| compound | system | functional | remark | defect formation energy E^f for a mid-gap Fermi level [eV] |
|---|---|---|---|---|
| zinc-blende InP | interstitial manganese atom, at the allowed chemical potentials that minimize its formation energy | r2SCAN+rVV10 with HSE06 band edges | further charges may be stable | 1.24 |